Computed values

When Ni10GeB3 (Fm-3m) is calculated with r2SCAN, the interband ε2 (3 eV) is 16 and the interband ε2 (5 eV) is 8.8.

When Hf4SnC3 (P63/mmc) is calculated with r2SCAN, the interband ε2 (0.5 eV) is 25, the interband ε2 (0.75 eV) is 19, the interband ε2 (1 eV) is 27, the interband ε2 (1.25 eV) is 27, the interband ε2 (1.5 eV) is 22 and the interband ε2 (2 eV) is 19.

When AlZr4Se8 (F-43m) is calculated with r2SCAN, the interband ε2 (0.5 eV) is 23, the interband ε2 (0.75 eV) is 8.9, the interband ε2 (1 eV) is 6.4, the interband ε2 (1.25 eV) is 4.0, the interband ε2 (1.5 eV) is 1.8 and the interband ε2 (2 eV) is 2.1.

We ran r2SCAN on YPtAu (Cmcm) and found that its interband ε2 (0.5 eV) is 30, its interband ε2 (0.75 eV) is 26, its interband ε2 (1 eV) is 24, its interband ε2 (1.25 eV) is 20, its interband ε2 (1.5 eV) is 17 and its interband ε2 (2 eV) is 13.

We ran r2SCAN on ordered Ba0.5Ca0.5MgIn2 (R-3m) and found that its interband ε2 (3 eV) is 9.4 and its interband ε2 (5 eV) is 3.3.

When Pt2Ag2B (P4/mbm) is calculated with r2SCAN, the interband ε2 (0.5 eV) is 13, the interband ε2 (0.75 eV) is 7.3, the interband ε2 (1 eV) is 4.1, the interband ε2 (1.25 eV) is 7.5, the interband ε2 (1.5 eV) is 10 and the interband ε2 (2 eV) is 12.

We ran r2SCAN on B2 TiPt (Pm-3m) and found that its interband ε2 (0.5 eV) is 79, its interband ε2 (0.75 eV) is 57, its interband ε2 (1 eV) is 31, its interband ε2 (1.25 eV) is 16, its interband ε2 (1.5 eV) is 7.0 and its interband ε2 (2 eV) is 4.8.

We ran r2SCAN on SrZnGaAl2 (Imm2) and found that its interband ε2 (3 eV) is 22 and its interband ε2 (5 eV) is 4.7.

When Ca2RuRhGe2 (P-4m2) is calculated with r2SCAN, the interband ε2 (0.5 eV) is 3.4, the interband ε2 (0.75 eV) is 2.5, the interband ε2 (1 eV) is 22, the interband ε2 (1.25 eV) is 27, the interband ε2 (1.5 eV) is 20 and the interband ε2 (2 eV) is 17.

When AuAs2 (C2/c) is calculated with r2SCAN, the interband ε2 (0.5 eV) is 25, the interband ε2 (0.75 eV) is 17, the interband ε2 (1 eV) is 13, the interband ε2 (1.25 eV) is 8.3, the interband ε2 (1.5 eV) is 7.6 and the interband ε2 (2 eV) is 16.

We ran r2SCAN on Sc8SnS4 (I4/m) and found that its interband ε2 (3 eV) is 9.5 and its interband ε2 (5 eV) is 5.2.

We ran r2SCAN on MgZrRh (Pnma) and found that its interband ε2 (3 eV) is 15 and its interband ε2 (5 eV) is 7.2.

We ran r2SCAN on YScHf2P4 (P2/m) and found that its interband ε2 (3 eV) is 11 and its interband ε2 (5 eV) is 9.7.

We ran r2SCAN on Ca2Zn4Al3 (Cmce) and found that its interband ε2 (3 eV) is 11 and its interband ε2 (5 eV) is 4.6.

When Ti3NiIr2ZnAl2 (Amm2) is calculated with r2SCAN, the interband ε2 (3 eV) is 18 and the interband ε2 (5 eV) is 10.

We ran r2SCAN on MgAg2Zn2 (C2/m) and found that its interband ε2 (3 eV) is 7.6 and its interband ε2 (5 eV) is 2.3.